{"formula": "Cu2Sb-type manganese aluminum germanide", "sg": "No. 129", "xc": "DFT (LDA)", "density of states N(E) averaged over approximately EF ± 0.4 eV [states/eV per atom]": 0.619, "spin polarisation in the vicinity of the Fermi level [%]": -32.21, "maximum local spin moment [μB]": 1.941, "lab value": "ordered moment 1.7 μB (Cu2Sb type, for Mn, M(I) site)"}